Simulation summary

According to r2SCAN shifted to the HSE06 gap, LiSr<sub>2</sub>Co<sub>2</sub>N<sub>3</sub> (C2/c, no. 15) has a refractive index at 589 nm (at 41° from c) of 2.92, a refractive index at 589 nm (along b) of 3.66 and a refractive index at 589 nm (at 38° from a) of 4.34.